Simulation summary

Q: What does BEEF-vdW give for the AcNaPb2S4(100) surface (space group I4/mmm) (14.8 Å film)?
A: The calculated Eg^dir is 1.257 eV.